Calculated properties

According to hybrid DFT (HSE06), Sn on Se's site in γ-InSe in R3m (on the 3a site with 3 In neighbours at a mean 2.65 Å, with the pure elements as reservoirs) (remark: not checked against measurements) has a formation energy for EF in the middle of the band gap of 3.04 eV, an equilibrium charge state for a mid-gap Fermi level of 0.00 e, a defect formation energy at the valence band maximum (q = 0) of 3.04 eV, a defect formation energy at the valence band maximum (q = -1) of 3.78 eV and a defect formation energy at the valence band maximum (q = -2) of 4.91 eV.

According to rev-vdW-DF2 with HSE06 band edges, substitutional F on the S site in zinc-blende cadmium monosulfide (with the pure elements as reservoirs) (remark: not checked against measurements) has a formation energy for EF in the middle of the band gap of -1.72 eV and an equilibrium charge state for a mid-gap Fermi level of 1 e.

According to rev-vdW-DF2 with HSE06 band edges, a Li interstitial defect in alpha-tin(II) oxide in P4/nmm, tetragonal (with the pure elements as reservoirs) (remark: an unsure finite-size correction; a lower state may be missing; not checked against measurements) has a formation energy for EF in the middle of the band gap of 0.07 eV and an equilibrium charge state for a mid-gap Fermi level of 1 e.

According to r²SCAN with HSE06 band edges, C on Si's site in Si2ON2 in Cmc21 (with the pure elements as reservoirs) (remark: not checked against measurements) has a formation energy for EF in the middle of the band gap of 6.22 eV and an equilibrium charge state for a mid-gap Fermi level of 0.00 e.

At the rev-vdW-DF2 with HSE06 band edges level, Ce on Si's site in β-Si3N4 in P63/m (with the pure elements as reservoirs) (remark: not converged with the cell's size; not checked against measurements) shows a formation energy for EF in the middle of the band gap of 3.23 eV and an equilibrium charge state for a mid-gap Fermi level of 0.00 e.

At the hybrid DFT (HSE06) level, B on Al's site in YAl3N4 in Cm (an ordered alloy, on the 2a site with 4 N neighbours at a mean 1.92 Å, with the pure elements as reservoirs) (remark: not checked against measurements) shows a formation energy for EF in the middle of the band gap of 1.85 eV, an equilibrium charge state for a mid-gap Fermi level of 0.00 e, a defect formation energy at the valence band maximum (q = 0) of 1.85 eV and a defect formation energy at the valence band maximum (q = -1) of 5.58 eV.

At the r²SCAN with HSE06 band edges level, substitutional As on the In site in Al7InN8 in Cm, monoclinic (an ordered alloy, with the pure elements as reservoirs) (remark: not checked against measurements) shows a formation energy for EF in the middle of the band gap of 0.89 eV and an equilibrium charge state for a mid-gap Fermi level of 2 e.

At the r²SCAN with HSE06 band edges level, substitutional Ge on the Hf site in hafnium zirconate in P21, monoclinic (an ordered alloy, with the pure elements as reservoirs) (remark: not checked against measurements) shows a formation energy for EF in the middle of the band gap of 7.10 eV and an equilibrium charge state for a mid-gap Fermi level of 0.00 e.

At the rev-vdW-DF2 with HSE06 band edges level, a H interstitial defect in anosovite-type tritantalum pentanitride (with the pure elements as reservoirs) (remark: a lower state may be missing; not checked against measurements) shows a formation energy for EF in the middle of the band gap of -0.30 eV and an equilibrium charge state for a mid-gap Fermi level of 1 e.

At the hybrid DFT (HSE06) level, an Ar interstitial defect in zirconium(IV) oxide in Pca21, orthorhombic (with the pure elements as reservoirs) (remark: a lower state may be missing; not checked against measurements) shows a formation energy for EF in the middle of the band gap of 7.02 eV, an equilibrium charge state for a mid-gap Fermi level of 0.00 e, a defect formation energy at the valence band maximum (q = +4) of 2.24 eV, a defect formation energy at the valence band maximum (q = 0) of 7.02 eV, a defect formation energy at the valence band maximum (q = -1) of 11.72 eV and a defect formation energy at the valence band maximum (q = -2) of 16.58 eV.

At the rev-vdW-DF2 with HSE06 band edges level, an O interstitial defect in silicon carbodiimide nitride in Aea2, orthorhombic (with the pure elements as reservoirs) (remark: a lower state may be missing; not checked against measurements) shows a formation energy for EF in the middle of the band gap of -0.03 eV and an equilibrium charge state for a mid-gap Fermi level of -2 e.

At the rev-vdW-DF2 with HSE06 band edges level, a Mg interstitial defect in trigonal yttrium oxide fluoride (with the pure elements as reservoirs) (remark: a lower state may be missing; not checked against measurements) shows a formation energy for EF in the middle of the band gap of 0.60 eV and an equilibrium charge state for a mid-gap Fermi level of 2 e.